Computed values

| formula | case | method | remark | first-shell Ru bond distance (max.) [angstrom] | mean lateral strain ε_lat [%] |
|---|---|---|---|---|---|
| double perovskite LiLa₂RuO₆ | uniaxial strain ∥ [010]: -0.75% | GGA-PBE | not the ground state | 1.976 | 0.211 |